Calculated properties

Crystal  Space group  System  Method  Result
Be2GeO4  Pc  -  DFT (r2SCAN)  V/N 9.3 Å³/atom
Al16Ba8O31  P312  -  DFT (r2SCAN)  decomposition energy (negative if stable) 18 meV per atom
Sn3GeSi4  P-43m  temperature: 300  Boltzmann equation in PET-MAD, on a structure that the potential relaxed and DFT didn't  ratio of coherences' conductivity κC to total lattice thermal conductivity at 300 K (Boltzmann equation, machine-learned force field) 0.40 %; fractional four-phonon scattering rate Γ4/Γ_tot of heat-carrying phonons at 300 K from the Boltzmann transport equation (BTE) using an ML interatomic potential 15.9 %; phonon mean free path at which the normalized cumulative κL reaches 0.5 (BTE with an MLFF, T = 300 K) 754.0 nm; lattice contribution to the a-axis thermal conductivity at 300 K (MLFF + BTE) 48.46 W/(m·K); κL along b at 300 K (BTE, MLIP) 48.46 W/(m·K); c-axis lattice thermal conductivity at 300 K from the Boltzmann transport equation with a machine-learned potential 48.46 W/(m·K)
wolframite-type iron(III) vanadate  -  -  HSE06, on the structure from r²SCAN+U  optical permittivity ε_opt 7.09
AuHfMgB3  P-3m1  -  DFT (r2SCAN)  net magnetic moment μ 0.00 μB per atom
Ir2MnSe4  C2/m  -  DFT (r2SCAN)  highest magnetic moment on any atom 4.26 μB; magnetization 0.00 T; energy by which FM order is favored over the best competing order -28 meV per magnetic atom
Ni2Sc8N8H  C2/m  -  DFT (r2SCAN)  ρ 4.69 g/cm^3; decomposition energy (negative if stable) 51 meV per atom; atomization energy per atom 6.11 eV/atom; DOS(EF) 0.10 per eV per atom
MgWO4  P-1  -  r²SCAN+U  G-modulus 51 GPa; Young's modulus E 135 GPa
Ga3GeCN3  Pmn21  -  evGW0  computed band gap 3.44 eV
Th4N4S3  Amm2  -  hybrid DFT (HSE06)  computed band gap 2.69 eV
Ir2Os4Hf3Sc3  Pmm2  -  DFT (r2SCAN)  net magnetic moment μ 0.00 μB per atom
Ni3CoP8  R-3  -  DFT (r2SCAN)  G-modulus 87 GPa; Young's modulus E 220 GPa
Sc4CO3  Pm-3m  -  DFT (r2SCAN)  enthalpy of formation -2.69 eV/atom
In2CuNaTe4  I-4  -  hybrid DFT (HSE06)  computed direct gap Eg^dir 1.27 eV
V3Cd2Cu2AgO12  I41/a  -  DFT (r2SCAN)  computed band gap 0.87 eV
Ca3Rh5In  P-3m1  (10-11) surface  DFT (r2SCAN)  surface formation energy 1.36 J m⁻²